Computed values

MgBeSi2Sb4 [I-4, #82] by r2SCAN → modulus of elasticity in shear 31 GPa, Young's modulus 78 GPa
CaIn2O4 [Fd-3m, #227] by r2SCAN+rVV10 → modulus of elasticity in shear 40 GPa, Young's modulus 109 GPa
zinc-blende BeS by r2SCAN → modulus of elasticity in shear 70 GPa, Young's modulus 169 GPa
Ti3CAs [Cmcm, #63] by r2SCAN → modulus of elasticity in shear 112 GPa, Young's modulus 277 GPa
TaRhGe [Pnma] by r2SCAN → modulus of elasticity in shear 102 GPa, Young's modulus 266 GPa
FeNi2B [Pnma, #62] by r2SCAN → modulus of elasticity in shear 80 GPa, Young's modulus 214 GPa
tetragonal spinel Mn2TiO4 by r2SCAN+U → modulus of elasticity in shear 55 GPa, Young's modulus 147 GPa
CaZn2N2 [P-3m1] by r2SCAN+rVV10 → modulus of elasticity in shear 93 GPa, Young's modulus 227 GPa